| formula | system | theory | remark | C_Q(⁶⁷Zn) [MHz] | ηQ |
|---|---|---|---|---|---|
| underdense amorphous InGaZnO4 of density 5.24 g/cm³ | Zn atom (bonded to 4 O; 2.56 Å from the defect) at interstitial H (charge -1; as a hydroxyl; nearest metals Zn at 2.4 Å, Zn at 2.5 Å, Zn at 2.6 Å, In at 3.1 Å and Ga at 3.3 Å) | DFT-r2SCAN | such values missed their lab check; a learned potential made the glass; metals trap two of the electrons, and in HSE06 such forms are almost never as stable as charge +1; includes a lasting rearrangement of the glass | -31.9 | 0.62 |